Calculated properties

formula & symmetry & case & theory & remark & result \\
\hline
BaLaZn2Ge2 & P-3m1 & (0001) surface, ending in half a plane of Ba over ZnGe & DFT-r2SCAN & - & tensile surface stress averaged over directions 0.4 N/m \\
CdMg$_{5}$O$_{6}$ & C2/m, #12 & cadmium-site vacancy & r²SCAN with HSE06 band edges & further charges may be stable & zero phonon line (electron capture at charge -1) 3.25 eV; relaxation energy (electron capture at charge -1) 1.30 eV; mean phonon energy (electron capture at charge -1) 61 meV; lower bound on the Huang Rhys factor (electron capture at charge -1) 21.4; classical barrier to nonradiative capture (electron capture at charge -1) 0.74 eV; emission peak if radiative (electron capture at charge -1) 1.95 eV \\